Simulation summary

We ran GGA-PBEsol on the point defect Agᵢ⁰ in NaCl-type InAs (32-site supercell, μ_In at the In-rich limit) and found that its formation energy is 0.48 eV.
We ran PET-OMAD-S+D3(BJ) (machine-learned potential) on a 2D sheet of ZrS₂IBr in P1̄, No. 2 (1L) and found that its formation energy is -1.25 eV per atom.